Computed values

clean Pt(111), MoCl5 adsorbed on a full inhibitor layer of butanal (bound by butanal → C4H7O* + ½ H2; 5.4 per nm²), 1.67 nm² cell / r2SCAN+rVV10 (remark: not checked against measurements; the adsorbed precursor is ionized, so this holds only at about one per cell; the reference layer relaxed to a lower form) / adsorption energy for molecular (undissociated) adsorption, negative if favorable: -0.94 eV
clean W(110), MoF6 adsorbed on a full inhibitor layer of butanal (bound by butanal → C4H7O* + ½ H2; 4.0 per nm²), 1.48 nm² cell / r2SCAN+rVV10 (remark: not checked against measurements; the adsorbed precursor is ionized, so this holds only at about one per cell) / adsorption energy for molecular (undissociated) adsorption, negative if favorable: -1.17 eV